Computed values

GaSe, two-dimensional structure | HSE06@PBE | electron affinity: 3.5 eV